Calculated properties

Calculations on a Re_Ti center in antiferrodistortive STO (charge +2, spin 1/2, about C1 symmetry, nucleus: Sr with 12 O at 2.64 to 2.94 Å, 3.43 Å from the atom with the most spin) with r2SCAN on HSE06 geometries (remark: some of the distortion may be the host's own; the isotropic part lacks core polarization) yield an isotropic ⁸⁷Sr hyperfine coupling constant of -0.87 MHz and a b(⁸⁷Sr) (hyperfine convention A∥ = a + 2b) of -0.12 MHz. With DD-PBE0 on HSE06 geometries, we obtain for the (H_i–Sr_Hf) defect complex in ordered Hf0.5Zr0.5O2 (space group #7) (polar orthorhombic phase, Hf and Zr in alternate (001) planes, charge 0, spin 1/2, about C1 symmetry, nucleus: Sr with 8 O at 2.30 to 3.03 Å and 1 H at 2.81 Å, part of the defect, 2.32 Å from the atom with the most spin) (remark: this charge is never the stable one; the isotropic part lacks core polarization) an isotropic ⁸⁷Sr hyperfine coupling constant of -19.6 MHz and a b(⁸⁷Sr) (hyperfine convention A∥ = a + 2b) of -7.15 MHz.